Relaxed structures from a DFT study of cleavage through a sheet of Zn on Rh sites in the (111) plane of Rh (Fm-3m); 4.0 Zn per nm² or 1 per 4 primitive cells of the plane, neutral cell, cut between atomic planes 2.19 Å apart

They can include metastable forms, forms that only their symmetry keeps from distorting, and reference structures, such as a clean host or a free molecule. Many lattices were held, and may come from another functional. Learned potentials proposed many of the starting structures, and made any amorphous part.

A slab (27 Rh and 1 Zn atoms), relaxed in r2SCAN with the first 4 atoms held:
28
Lattice="5.3743 0 0 2.6871 4.6543 0 0 0 25.7" pbc="T T F"
Rh 1.344 0.775 12.832
Rh 4.031 0.775 12.832
Rh 2.687 3.102 12.832
Rh 5.375 3.102 12.832
Rh 1.344 0.775 6.295
Rh 4.031 0.775 6.3
Rh 2.687 3.103 6.3
Rh 5.375 3.103 6.3
Rh 2.688 1.551 8.444
Rh 5.374 1.551 8.444
Rh 4.031 3.877 8.444
Rh 6.718 3.878 8.444
Rh 0.002 0 10.62
Rh 2.686 0 10.62
Rh 1.344 2.325 10.62
Rh 4.031 2.327 10.63
Rh 2.688 1.551 15.043
Rh 5.374 1.551 15.043
Rh 4.031 3.878 15.043
Rh 6.718 3.878 14.998
Rh 0.004 0.002 17.217
Rh 2.683 0.002 17.217
Rh 1.344 2.322 17.217
Rh 4.031 2.327 17.222
Rh 4.031 0.777 19.359
Rh 2.689 3.101 19.359
Rh 5.373 3.101 19.359
Zn 1.344 0.775 19.482

A periodic cell of the crystal with a sheet of the guest (Rh27Zn), relaxed in r2SCAN:
{"group": "R-3m", "cell": {"a": 5.374, "c": 46.133}, "sites": [["Rh", "6c", 0, 0, 0.1428], ["Rh", "6c", 0, 0, 0.2861], ["Rh", "6c", 0, 0, 0.4289], ["Rh", "9e", 0, 0.5, 0], ["Rh", "18h", 0, 0.5, 0.5715], ["Rh", "18h", 0.0002, 0.5001, 0.1428], ["Rh", "18h", 0.0014, 0.5007, 0.2858], ["Zn", "3a", 0, 0, 0]]}
